crystal	space group	method	plasma energy ħω_p [eV]	√⟨v_F²⟩ [×10⁵ m/s]	electrical resistivity times electron MFP [×10⁻¹⁶ Ω m²]
Ca-Y-Mg-Ga compound CaYMgGa	F-43m, no. 216	r²SCAN	3.04	4.73	26.8